Simulation summary

Within PBE, LiNaTe2 [P63/mmc, #194] ((0001) biaxial strain, ε∥ = +1.5%, ε⊥ = 0) is found to have an E(ε) − E(0) of 2.158 meV/atom and a mean in-plane stress (negative in compression) of 0.749 GPa.
Within EAM (force field), Ni5Pt4Fe3 [Amm2, #38] (+1.5% (010) biaxial strain) is found to have an E(ε) − E(0) of 4.651 meV/atom and a mean in-plane stress (negative in compression) of 4.106 GPa.